Computed values

Q: What does GGA-PBE give for a neutral Pt vacancy (site 5 of 5) in PdPt5GeSi5 (space group P4mm) (48-atom cell, from the pure elements) (remark: doubtful: it includes the strain energy of another functional's geometry)?
A: The defect formation enthalpy ΔH_f is 1.96 eV.

Task: estimate the LDA result for the point defect Ta_{Ti}^0 in orthorhombic ordered TiTa0.5Nb0.5Al6 (space group Pmmm, No. 47) (32-atom cell, μ_i = μ_i(pure element)) (remark: doubtful: it includes the strain energy of another functional's geometry).
Answer: defect formation enthalpy ΔH_f 0.29 eV